DFT results

HSE06 on r2SCAN geometries gives an In atom (bonded to 6 O; 2.95 Å from the defect) at interstitial H (charge -1; as a hydroxyl; nearest metals In at 2.4 Å, In at 2.5 Å, In at 2.6 Å, Zn at 2.6 Å and In at 2.9 Å) in non-crystalline In-Zn oxide of metal composition In:Zn = 2:1 (remark: such values missed their lab check, which had only other elements; a learned potential made the glass; the structure isn't a minimum in HSE06; it may ionize in a larger cell; metals trap two of the electrons, and in HSE06 such forms are almost never as stable as charge +1; includes a lasting rearrangement of the glass) a ¹¹⁵In C_Q of 168 MHz.
DFT (r2SCAN) gives an O atom (bonded to 2 In and 1 Zn; 2.32 Å from the defect) at interstitial H (charge +1; as a hydroxyl; nearest metals In at 2.4 Å, In at 2.4 Å, Ga at 2.4 Å, Zn at 2.6 Å and Zn at 3.2 Å) in amorphous In-Ga-Zn oxide (In:Ga:Zn = 3:1:2) (remark: such values missed their lab check; a learned potential made the glass) a ¹⁷O quadrupole coupling constant (C_Q) of 5.01 MHz and a quadrupolar asymmetry of 0.69.
rev-vdW-DF2 predicts that an ordered monolayer of the phosphonic acid C6H7O3P (R-PO(OH)2 → RPO3* + H2, R = phenyl) on clean Ag(111) (coverage 3.97 molecules nm⁻², 2 per surface cell) (remark: this kind of calculation missed its lab check; such changes were mostly too negative) has a Φ_coated − Φ_uncoated of 0.24 eV.
r2SCAN on r2SCAN+rVV10 geometries gives a Ta atom (in Cl4Ta; bonded to 4 Cl, and to 2 O of the surface) of reacted TaCl5 (split into Cl4Ta (on Ga and O) and Cl (on Ga)) on bare β-Ga₂O₃ (010) surface (coverage 0.73 × 10¹⁴ cm⁻²) (remark: the surface is metastable, as it has a lower form; other products may be lower) a net Bader charge of the tantalum atom in the ground state of 2.67 e.
HISS predicts that substitutional Cd on the Ti site (Cd_Ti) in tetragonal SrTiO₃ (M_tot = 1 μ_B at q = -1, M_tot = 0 μ_B at q = -2) (remark: one charge is never the lowest (negative U); depends on the cell's size; may include a distortion of the host itself; such values missed their lab check) has an effective phonon energy at charge -1, -1/-2 configuration coordinate of 24 meV, a lattice relaxation energy in charge state -2, starting from the relaxed structure of charge state -1 of 1.74 eV, a S (q = -2, from the q = -1 geometry) of 61, an effective phonon energy at charge -2, -1/-2 configuration coordinate of 25 meV and an emission bandwidth at 0 K for electron capture by a center of charge -1 of 0.59 eV.
ωB97X-D3(BJ) predicts that the transition state of the gas-phase reaction Ru(C2H5)Cp(CO)2 + SiH3NHSiH3 → Ru(N(SiH3)2)Cp(CO)2 + C2H6 (singlet path, step 1 of 2; second reactant: a molecular model of an imide bridge; surface modeled: silicon nitride) has a Ru–C distance (bond broken in the reaction) of 2.38 Å, a MBO(Ru–C) for the bond broken during the reaction of 0.49, a H–N distance (bond broken in the reaction) of 1.69 Å, a MBO(H–N) for the bond broken during the reaction of 0.22, a d(Ru–N) for the bond formed by the reaction of 3.25 Å and a ruthenium-nitrogen bond order from Mayer analysis for the bond that the reaction forms of 0.00.
r2SCAN+rVV10 predicts that the band of the skeletal bend at CH bonded to two C and Ru (mixed with the antisymmetric Ru-C stretch of CH bonded to two C and Ru; the lower in wavenumber of 2 such; 2 modes per cell) at the reacting site after the step N-H* + RuCp2 → N-Ru(C5H5)* + CpH on β-Si₃N₄(0001) with 6.0 NH₂/nm² and 6.0 NH/nm² (lateral cell size 1.5 nm²) (remark: such values missed their lab check in r2SCAN+rVV10; the product may have lower forms) has a lower end of the band's harmonic frequency range of 576 cm^-1 and a max. harmonic freq. in the band of 590 cm^-1.
r2SCAN+rVV10//rev-vdW-DF2 gives the sublimation Cd2(C12H28NP2Se2)2(Me)2(s) → Cd2(C12H28NP2Se2)2(Me)2(g) (C12H28NP2Se2 has SMILES CC(C)P(=[Se])(N=P([Se-])(C(C)C)C(C)C)C(C)C) (molecular solid crystallizing in P1̄, primitive cell containing 1 formula unit) (remark: the same calculation in rev-vdW-DF2 missed its lab check on differences between like compounds) a static-lattice sublimation energy of 247.3 kJ/mol and a solid-to-gas enthalpy change at 298 K of 244.3 kJ/mol.
DFT (PBEsol) gives F-doped Σ3 (111)[11̄0] symmetric tilt grain boundary of fcc Al (one impurity atom per 0.83 nm²) (remark: only its sign in r2SCAN was checked against measurements) a free-surface minus interface segregation energy per solute atom (Rice-Wang, negative = embrittling), with the solute at its as-cleaved surface site of -1.24 eV.
DD-PBE0 + transition-state theory with r2SCAN prefactors gives H_i in a-In-Nb-O (In:Nb = 5:1) (averaged across sites) (remark: a learned potential made the glass; not checked against measurements; only 4 of 12 sites gave a value; in r2SCAN it would probably ionise first at some sites) a log10(rate/s⁻¹) at T = 100 °C, hydroxyl formation from H bound to metal, lowest-barrier hop, defect charge -1 of 1.4, a log10(rate/s⁻¹) at T = 250 °C, hydroxyl formation from H bound to metal, lowest-barrier hop, defect charge -1 of 4.8 and a log10(rate/s⁻¹) at T = 400 °C, hydroxyl formation from H bound to metal, lowest-barrier hop, defect charge -1 of 6.7.
hybrid DFT (HSE06) gives Hf on Zr's site next to Ti on Zr's site in monoclinic ZrO2 [P21/c] (charge -2, spin 1, about C1 symmetry, nucleus: O with 2 Zr at 1.98 to 2.08 Å and 1 Ti at 2.15 Å, 2.15 Å from the atom with the most spin) a ¹⁷O isotropic hyperfine coupling constant of 1.35 MHz, a ¹⁷O anisotropic hfi parameter (A∥ − a)/2 of 0.47 MHz, a ¹⁷O quadrupole coupling constant of 0.37 MHz, a η_EFG of 0.81, a net spin within the atom's Voronoi cell of 0.019 electrons and a site-projected net spin of p character (PAW sphere) of -0.006 electrons.
r2SCAN with half a core hole gives the mean spectrum of 8 random O atoms in amorphous InGaZnO_x (In/Ga/Zn molar ratio 10/1/1) (quenched sample no. 5, free of defects, convolved with a 1 eV broadening function, energies calibrated on the observed peak of ZnO) (remark: such values missed their lab check; a learned potential made the glass) an O K-edge absorption threshold (taken at a cross-section of 0.25 Mb) of 531.43 eV, an E_centroid (O K-edge XAS, 528–548 eV) of 538.39 eV, an O K-edge XAS peak position (1st of 2 peaks) of 533.5 eV and an O K-edge absorption peak energy (2nd of 2 peaks) of 538.3 eV.
r2SCAN on HSE06 geometries gives Ti on Hf's site next to interstitial H in HfZrO4 [Pc] (polar orthorhombic phase, Hf and Zr in alternate (001) planes, charge 0, spin 1/2, about C1 symmetry, nucleus: H with 1 O at 0.97 Å, 1 Ti at 2.30 Å and 1 Zr at 2.44 Å, part of the defect, 2.3 Å from the atom with the most spin) an isotropic hyperfine constant a of the ¹H nucleus of 4.45 MHz, an electron–nuclear dipolar coupling A_dip of ¹H (A∥ = A_iso + 2A_dip) of 6.62 MHz and a net spin within the atom's Voronoi cell of 0.011 electrons.
r2SCAN on HSE06 geometries predicts that substitutional Zr on the Mg site (Zr_Mg) in MgO (charge +1, spin 1/2, about D4h symmetry, nucleus: O with 6 Mg at 2.07 to 2.11 Å, 4.71 Å from the atom with the most spin, mean of 8 alike) (remark: in a test radical the isotropic part was over 25% off the all-electron value) has a ¹⁷O isotropic hyperfine coupling constant of -1.33 MHz and a ¹⁷O anisotropic hfi parameter (A∥ − a)/2 of -0.23 MHz.
LAK on r2SCAN geometries gives an O atom (bonded to 2 In and 1 Zn; 2.67 Å from the defect) at an O vacancy with one H 2.3 Å away (charge -1; as H on metal; the missing O was bonded to 1 In, 1 Ga and 1 Zn; the metals nearest to the vacant site are Ga at 1.6 Å, In at 1.8 Å, Zn at 2.6 Å, Zn at 2.9 Å and Ga at 3.4 Å) in amorphous InGaZnO_x (In/Ga/Zn molar ratio 2/1/1) (remark: such values missed their lab check; a learned potential made the glass; metals trap two of the electrons, and in HSE06 such forms are almost never as stable as charge +1) a ¹⁷O quadrupole coupling constant (C_Q) of 2.90 MHz.
r2SCAN+rVV10//rev-vdW-DF2 predicts that the MoI₄ adsorbate on a tetragonal MoSi₂(112) slab with Si termination and a pre-existing H adlayer of 7.3 atoms nm⁻² (simulation cell of 1.24 nm² in the surface plane) (remark: the same calculation in rev-vdW-DF2 missed its lab check on clean surfaces; the surface itself rearranges; the layer rearranges into a higher form than its reference, and a lower one may exist; it may split as it lands; an adsorbed state may be short-lived) has a ΔE_ads relative to the clean surface (positive = weaker adsorption) of 1.44 eV.